compound & case & theory & distance from the gallium centre to a ligand hydrogen atom [angstrom] & Ga–As distance [angstrom] & θ_As-Ga-H [degrees] \\
\hline
gaseous GaH(AsH3)⁻ & doublet, anion of: (arsine)hydridogallium & ωB97X-D3(BJ) & 1.708 & 2.665 & 81 \\